Calculated properties

NbSi2 (P6222), Nb on Si's site paired with one Si vacancy by PBEsol (remark: the same calculation in r2SCAN missed its lab check on diffusion in compounds) -> effective formation energy at 300 °C and exact stoichiometry 4.35 eV
Mo3Al (Pm-3n), molybdenum vacancy by RPBE (remark: the same calculation in r2SCAN missed its lab check on diffusion in compounds) -> effective formation energy at 300 °C and exact stoichiometry 2.96 eV